* tetragonal Sn3InPd4Ba2 (space group P-4m2, No. 115): r2SCAN Pd–Sn nearest-neighbor distance 2.70 angstrom, Pd–In nearest-neighbor distance 2.76 angstrom, Ba–Pd nearest-neighbor distance 3.56 angstrom